Calculated properties

## am-SiO2 with a surface OH concentration of 4.1 per nm², C atom (in a molecule with no bond to the surface; bonded to 2 C and S) of intact adsorbed PhSH, surface coverage 0.69 nm⁻²
r2SCAN+rVV10 results
remark: one small patch, and a learned potential made the glass; the surface is metastable, as it has a lower form
bond length C-C: 1.39 Å
bond length C-S: 1.77 Å
height above the adsorbate-free surface's top heavy atom: -0.1 Å